compound & case & functional & remark & ground-state QTAIM charge of Ru [e] & Bader charge on core-ionised Ru, counting the hole's positive charge [e] \\
\hline
bare Ru(0001) surface & surface Ru atom (bonded to 2 H and 9 Ru; 0.1 Å above the adsorbate-free surface's top heavy atom) beside intact adsorbed H2, surface coverage 0.99 nm⁻² & r²SCAN on r²SCAN+rVV10 geometries & partly dissociated, with a bond stretched by over 18%; at best metastable, as a reacted form is lower & -0.03 & -0.32 \\